DFT results

Task: estimate the LAK on r²SCAN geometries result for an H atom (neighbours Zn at 1.70 Å (which has 3 O), In at 1.91 Å (3 O); nearest O at 2.44 and 2.51 Å) at an O vacancy holding one H (charge -1; as H on metal; the missing O was bonded to 2 In, 1 Ga and 1 Zn; nearest metals In at 1.7 Å, Zn at 2.2 Å, Ga at 2.3 Å, In at 3.1 Å and Ga at 3.4 Å) in amorphous multicomponent oxide with In, Ga and Zn cations in a mole ratio of 2:3:1 (remark: such values missed their lab check, which had only other elements; a learned potential made the glass; it may ionize in a larger cell; metals trap two of the electrons, and in HSE06 such forms are almost never as stable as charge +1; the sign means little, as η is near 1).
Answer: ²H C_Q -0.037 MHz and EFG asymmetry parameter η 0.97

Q: What does r2SCAN give for an H atom (neighbours Ga at 1.64 Å (which has 4 O), Ga at 1.81 Å (4 O); nearest O at 2.35 and 2.36 Å) at an O vacancy with one H 2.6 Å away (charge -1; as H on metal; the missing O was bonded to 4 Ga; the metals nearest to the vacant site are Ga at 1.5 Å, Ga at 1.8 Å, Ga at 2.3 Å, Ga at 2.3 Å and Ga at 3.3 Å) in a-Ga2O3 (remark: such values missed their lab check, which had only other elements; a learned potential made the glass; metals trap two of the electrons)?
A: The ²H C_Q is 0.055 MHz and the EFG asymmetry parameter η is 0.79.

Task: estimate the HSE06 on r²SCAN geometries result for an H atom (of a hydroxyl; nearest O at 0.974 and 2.05 Å; its O has Zn at 1.96 Å (which has 4 O), Ga at 2.11 Å (5 O), Zn at 2.27 Å (5 O)) at interstitial H (charge -1; as a hydroxyl; nearest metals Zn at 2.4 Å, Zn at 2.5 Å, Ga at 2.6 Å, Ga at 2.8 Å and Zn at 3.0 Å) in amorphous Ga-Zn oxide (Ga:Zn = 1:1) (remark: such values missed their lab check, which had only other elements; a learned potential made the glass; metals trap two of the electrons; includes a lasting rearrangement of the glass).
Answer: ²H C_Q 0.271 MHz and EFG asymmetry parameter η 0.03

Q: What does HSE06 on r²SCAN geometries give for an H atom (neighbours In at 1.78 Å (which has 5 O); nearest O at 2.61 and 2.73 Å) at interstitial H (charge -1; as H on metal; nearest metals In at 1.8 Å, Zn at 2.7 Å, In at 2.8 Å, Zn at 2.9 Å and Zn at 2.9 Å) in amorphous In-Zn oxide (In:Zn = 1:5) (remark: such values missed their lab check, which had only other elements; a learned potential made the glass; usually not the lowest form at this charge; includes a lasting rearrangement of the glass)?
A: The ²H C_Q is 0.047 MHz and the EFG asymmetry parameter η is 0.05.

Task: estimate the HSE06 on r²SCAN geometries result for an H atom (of a hydroxyl; nearest O at 0.980 and 1.84 Å; its O has Zn at 2.03 Å (which has 4 O), In at 2.22 Å (6 O), In at 2.41 Å (5 O)) at interstitial H (charge +1; as a hydroxyl; nearest metals In at 2.4 Å, Zn at 2.4 Å, In at 2.7 Å, Zn at 2.7 Å and In at 2.7 Å) in amorphous In-Zn-O with In:Zn = 1:1 (remark: such values missed their lab check, which had only other elements; a learned potential made the glass).
Answer: ²H C_Q 0.253 MHz and EFG asymmetry parameter η 0.04

Task: estimate the r2SCAN result for an H atom (neighbours Ga at 1.55 Å (which has 4 O), Ga at 2.05 Å (4 O); nearest O at 2.40 and 2.47 Å) at interstitial H (charge -1; as H on metal; nearest metals Ga at 1.6 Å, Ga at 2.1 Å, Ga at 2.5 Å, Ga at 3.0 Å and Ga at 3.7 Å) in amorphous Ga-Zn oxide (Ga:Zn = 5:1) (remark: such values missed their lab check, which had only other elements; a learned potential made the glass; usually not the lowest form at this charge; includes a lasting rearrangement of the glass).
Answer: ²H C_Q 0.074 MHz and EFG asymmetry parameter η 0.27

Q: What does LAK on r²SCAN geometries give for an H atom (of a hydroxyl; nearest O at 1.008 and 1.69 Å; its O has Ga at 1.92 Å (which has 5 O), Zn at 2.00 Å (4 O), In at 2.35 Å (6 O)) at interstitial H (charge +1; as a hydroxyl; nearest metals Zn at 2.4 Å, Ga at 2.4 Å, Zn at 2.6 Å, In at 2.7 Å and Ga at 2.8 Å) in amorphous multicomponent oxide with In, Ga and Zn cations in a mole ratio of 1:1:4 (remark: such values missed their lab check, which had only other elements; a learned potential made the glass; includes a lasting rearrangement of the glass)?
A: The ²H C_Q is 0.176 MHz and the EFG asymmetry parameter η is 0.10.

Q: What does r2SCAN give for an H atom (neighbours Zn at 1.67 Å (which has 3 O), Zn at 1.75 Å (3 O); nearest O at 2.67 and 2.69 Å) at an O vacancy holding one H (charge +1; as H on metal; the missing O was bonded to 5 Zn; nearest metals Zn at 2.1 Å, Zn at 2.1 Å, Zn at 2.4 Å, Zn at 2.4 Å and Zn at 2.8 Å) in amorphous Ga-Zn-O with Ga:Zn = 1:5 (remark: such values missed their lab check, which had only other elements; a learned potential made the glass)?
A: The ²H C_Q is -0.036 MHz and the EFG asymmetry parameter η is 0.79.